When the gas-phase dissociative ionization e⁻ + NbMe5 → NbMe4 + CH3⁺ + 2 e⁻ is calculated with r²SCAN-D4//ωB97X-D3(BJ) (remark: not checked against measurements), the minimum energy thermochemically required for the reaction at 0 K is 11.99 eV.
We ran r²SCAN + harmonic transition-state theory on an additional H atom in a-Mo<sub>2</sub>C (averaged over cells, tunneling neglected) (remark: not checked against measurements; for H in metallic glasses such barriers are mostly above the measured ones; a learned potential made the glass; may be off by several orders of magnitude) and found that its decimal logarithm of diffusivity D in m²·s⁻¹ at T = 25 °C is -20.6, its decimal logarithm of diffusivity D in m²·s⁻¹ at T = 100 °C is -17.7 and its decimal logarithm of diffusivity D in m²·s⁻¹ at T = 400 °C is -12.7.
We ran RPBE on rescaled r²SCAN geometries on a freestanding 1.11 nm thick membrane with (111) surface orientation, made of iridium (space group #225) (thickness: 5 atomic layers, top-side adsorbate: ordered F at 7.8 atoms/nm², temperature: 300 K, transport direction: [1-21]) (remark: not checked against measurements) and found that its width-normalised Sharvin conductance G<sub>Sh</sub>/W is 21.3 G₀/nm, its area-normalized ballistic conductance is 1.47 ×10¹⁵ S/m², its ballistic conductance per area normalized to the bulk value is 0.746, its conductivity relative to bulk at the same constant relaxation time is 0.550 and its ballistic conductance ratio G/G<sub>clean</sub> (same crystallographic direction) is 0.852.
We ran DFT-r2SCAN on an O atom (bonded to 2 In and 2 Zn; 2.34 Å from the defect) at interstitial H (charge -1; as H on metal; nearest metals Zn at 1.6 Å, Zn at 1.7 Å, In at 2.7 Å, Zn at 2.7 Å and In at 2.8 Å) in a-InZnO (In:Zn = 1:3) (remark: not checked against measurements; a learned potential made the glass; usually not the lowest form at this charge; without the cell's charged background, about 0.2 eV higher per unit of positive charge; with the core hole its sign may differ) and found that its ΔE<sub>B</sub>(O 1s, initial state) with respect to the pristine-film O average is 0.13 eV and its O 1s binding energy shift in the initial-state approximation, relative to the same atom without the defect is -0.35 eV.
We ran transition-state theory on rev-vdW-DF2//r²SCAN+rVV10 on the reaction [C2H3O2]* + Ti(NMe2)4 → NMe2* + [C2H3O2]Ti(NMe2)3* (Ti(NMe2)4 = tetrakis(dimethylamido)titanium) at a full inhibitor layer of acetic acid (bound by AcOH → C2H3O2* + ½ H2; 7.6 per nm²) on bare Ru(0001) (1.57 nm² cell, gas at 10 Pa) (remark: not checked against measurements; a surface atom is drawn up, over an unknown barrier; from a constrained structure, not a true saddle; its electronic state is in doubt; with estimated vibrations) and found that its log10 k<sub>fwd</sub> (k<sub>fwd</sub> in s⁻¹, adsorbed reactant) at 250 °C is -51.7.
We ran DFT (LDA) on Mg-W co-doped wurtzite AlN with 25% Mg and 8.33% W on the cation sites (fully relaxed Al<sub>32</sub>Mg<sub>12</sub>W<sub>4</sub>N<sub>48</sub> supercell, one special quasi-random structure) (remark: the gap is narrow, which makes responses unsure) and found that its basal-plane static dielectric constant at fixed strain is 10.08 and its ε<sub>33</sub>^S (static) is 12.30.
We ran DFT-r2SCAN on off-center Cl on Al's site in Al2La (space group Fd-3m) (remark: not checked against measurements) and found that its formation energy relative to the most stable Cl site in the extreme Al-rich limit, where a native defect has zero formation energy is 2.29 eV, its formation energy relative to the most stable Cl site in the extreme La-rich limit, where a native defect has zero formation energy is 0.00 eV and its formation energy above that of the most favorable Cl site, for chemical potentials at the middle of their allowed range is 0.30 eV.
We ran DFT-r2SCAN on P42/nmc tetragonal HfO<sub>2</sub>, Gd on 6.25% of cation sites, compensating O vacancies on 1.56% of O sites (coherent with the (111) plane of the polar phase at -1% biaxial strain, in its own most stable orientation, one SQS supercell (Hf<sub>30</sub>Gd<sub>2</sub>O<sub>63</sub>)) (remark: the same calculation in r2SCAN+rVV10 missed its lab check; the tetragonal cell is distorted, and is tetragonal only on average) and found that its orientationally averaged static dielectric constant, clamped cell is 33.1, its clamped out-of-plane static dielectric constant, with the fourfold axis tilted about 55° from the normal is 28.2, its ε<sub>min</sub>^S (static, smallest principal value) is 21.2, its ε<sub>2</sub>^S (static, ε<sub>1</sub>^S ≤ ε<sub>2</sub>^S ≤ ε<sub>3</sub>^S, principal values) is 32.0 and its largest principal static relative permittivity ε^S is 46.1.
We ran transition-state theory on r²SCAN+rVV10 on the reaction Si-H + H2O → Si-OH + H2 of one molecule with one Si-H bond in amorphous SiCN:H with a hydrogen content of 21 at.% (simulation cell Si<sub>46</sub>N<sub>32</sub>C<sub>26</sub>H<sub>28</sub>) (Si–H 1.48 Å, one bond taken as typical, target Si bearing 1 H, 1 N and 2 C, outgoing H linked to 1 Si) (remark: not checked against measurements; the glass is a bond-switching model; no tunnelling or back reaction) and found that its log10 of the pre-exponential factor in s⁻¹ at 25 °C, including the zero-point contribution is 13.2, its log10 of the pre-exponential factor in s⁻¹ at 400 °C, including the zero-point contribution is 12.2 and its log10 of the pre-exponential factor in s⁻¹ at 900 °C, including the zero-point contribution is 11.8.
We ran harmonic transition-state theory on rev-vdW-DF2 on the reaction Ta(N(CH3)2)(NH2)* → Ta(N(CH3)2)* + NH2* on N-terminated ε-TaN(10-11) (remark: this method missed its lab check on barriers) and found that its log10 k<sub>f</sub>(200 °C) in s⁻¹ is 4.3, its log10 k<sub>f</sub>(300 °C) in s⁻¹ is 5.8, its log10 k<sub>f</sub>(400 °C) in s⁻¹ is 6.9 and its log₁₀(k_−1/s⁻¹), reverse step, per site with θ = 1 for each reacting adsorbate, T = 300 °C is 4.5.
When the ligand transfer F* + SiHCl(CH3)2 → Cl* + SiHF(CH3)2, which hands Cl to a top Ga atom (originally bonded to 3 F and 2 O) on fluorinated β-Ga<sub>2</sub>O<sub>3</sub>(010) with 11.6 F/nm² (lateral cell area of 1.37 nm²) is calculated with ωB97M-V//r²SCAN+rVV10 (remark: r2SCAN+rVV10 missed its lab check on barriers; includes a rearrangement after desorption; the surface is metastable, as it has a lower form), the overall energy barrier, desorption included (largest energy rise from any state to any later state) is 0.53 eV.
When In_Si at the 90° Shockley partial in elemental silicon (space group #227) (Burgers vector 1/6⟨112⟩, line along ⟨110⟩, glide plane (111), core structure: glide set, with the double-period reconstruction, one defect per 15.4 Å of line) is calculated with DFT-r2SCAN (remark: this method missed its lab check), the defect–dislocation interaction energy, attraction counted as positive, Fermi energy 0.07 eV above the valence band edge is 0.74 eV and the defect–dislocation interaction energy, attraction counted as positive, Fermi energy 0.59 eV above the valence band edge is 0.75 eV.
When a surface O atom (bonded to Si, and to Si of the adsorbate; 0.4 Å below the adsorbate-free surface's top heavy atom) beside the adsorbed product of the step O-H* + SiMe3Cl → O-SiMe2Cl* + CH4 on SiO<sub>2</sub> (amorphous, 4.1 surface OH per nm²) (areal coverage of 0.69 per square nanometer) is calculated with r²SCAN+rVV10 (remark: one small patch, and a learned potential made the glass; the surface is metastable, as it has a lower form; the product may have lower forms), the length of the O–Si bond is 1.61 Å and the distance from surface O to the bonded Si atom of the adsorbate is 1.63 Å.
We ran r²SCAN + transition-state theory with a kT/h prefactor on a Si dangling bond (backed by two Si and one Ge, a model of the Pb1 centre) near the interface of SiO<sub>2</sub> on Si<sub>0.75</sub>Ge<sub>0.25</sub>(001) with the in-plane lattice parameter of the Si<sub>0.75</sub>Ge<sub>0.25</sub> fixed to that of Si (1.0 Å into the Si0.75Ge0.25 from interface 1, total charge 0, reaction: Si-H + HF → Si-F + H2) (remark: one path at one site in one model; the reactants have a lower arrangement; not checked against measurements) and found that its log10(k<sub>forward</sub> [s⁻¹]), ZPE included, at 125 °C is -4.9 and its log10(k<sub>forward</sub> [s⁻¹]), ZPE included, at 400 °C is 2.6.
We ran PBE0-D3(BJ)//ωB97X-D3(BJ) on the gas-phase silylation ScCp3 + SiH4 → Sc(SiH3)Cp2 + CpH (remark: not checked against measurements; the saddle lies below the separated products) and found that its ΔH‡(298 K) relative to separated reactants on the singlet surface is 74.8 kJ mol⁻¹.
When the Fd-3m germanium host with boron impurities at 3.12% occupancy of the Ge site (1.4×10²¹ cm⁻³) (periodically doped with neutral impurities, r2SCAN cell parameters from before doping, excluding SOC, CB edge read at the L point) is calculated with DFT-r2SCAN (remark: not checked against measurements), the energy of the Γ valley above the CBM (undoped) is -0.062 eV, the doping-induced shift of the Γ valley relative to the conduction band edge is -0.007 eV, the conduction valley offset ΔE<sub>Δ</sub> from the band edge at k/k<sub>X</sub> = 0.81 in the undoped crystal is 0.346 eV and the shift in CB valley position relative to E<sub>C</sub> after doping, at 0.81 of the distance from the zone center to X is 0.024 eV.
We ran PBE0-D3(BJ) on the gas-phase reaction WI → W + I (remark: a ground state's spin is unsure) and found that its bond dissociation enthalpy, ΔH_298 is 275.2 kJ mol⁻¹ and its entropy change of the reaction at 298 K and 1 bar is 86 J/(mol K).
We ran CCSD(T)//ωB97X-D3(BJ) on the gas-phase dissociative ionization e⁻ + Cu(CO)3 → Cu(CO)2⁺ + CO + 2 e⁻ (remark: not checked against measurements) and found that its minimum energy thermochemically required for the reaction at 0 K is 6.70 eV.
When Mg interstitial in hydrogenated amorphous silicon carbonitride (a-SiCN:H, 39 at.% H) (charge state q = +1, lowest-energy site per supercell, averaged over supercells) is calculated with DFT-r2SCAN (remark: the glass is a bond-switching model; charge or spin leaves the guest in some cells), the net atomic charge of Mg from Bader analysis is 1.41 e and the net spin magnetization is 1 μ_B.
When Nb at the Σ9 (114)[1-10] symmetric tilt grain boundary in bcc Mo (most stable site, one solute atom per 0.84 nm²) is calculated with DFT-r2SCAN, the smallest Nb-Mo spacing around the Nb solute is 2.70 Å, the QTAIM charge of the Nb solute is 0.90 e and the niobium solute atomic volume from Voronoi analysis is 19.7 Å^3.
We ran DFT-HSE06 on Li on Al's site in wurtzite AlN (space group P63mc) and found that its full width at half maximum of the emission band at 300 K for electron capture at charge -1 is 0.60 eV.
We ran ωB97M-V//ωB97X-D3(BJ) on gaseous RhH(CO)3 (name: tricarbonylhydridorhodium) and found that its cation energy change on optimisation from the neutral molecule's geometry is -0.30 eV and its ΔE<sub>relax</sub> (anion, neutral geometry → anion geometry) is -0.14 eV.
When a C atom (bonded to 2 N and C) of gaseous N,N'-dimethylacetamidine (HMe-amd) (isolated gas-phase molecule) is calculated with r²SCAN+rVV10, the length of the shortest carbon–nitrogen bond is 1.28 Å, the d<sub>max</sub>(C–N) is 1.37 Å and the d_C-C is 1.50 Å.
We ran transition-state theory with Eckart tunneling on CCSD(T)//ωB97X-D3(BJ) on the homogeneous gas reaction of WOF<sub>4</sub> with CO yielding WF<sub>4</sub> and CO<sub>2</sub> by transfer of an oxygen atom (remark: the same calculation in ωB97M-V missed its lab check on rates; part of the path wasn't followed, so the barrier may be higher; a far lower saddle may exist; its basis overbinds saddles with such heavy atoms, so the barrier is probably too low) and found that its log10 of the high-pressure-limit rate constant (cm³ molecule⁻¹ s⁻¹) at 100 °C is -39.9, its log10 of the high-pressure-limit rate constant (cm³ molecule⁻¹ s⁻¹) at 200 °C is -34.4, its log10 of the high-pressure-limit rate constant (cm³ molecule⁻¹ s⁻¹) at 300 °C is -30.7 and its log10 of the high-pressure-limit rate constant (cm³ molecule⁻¹ s⁻¹) at 400 °C is -28.1.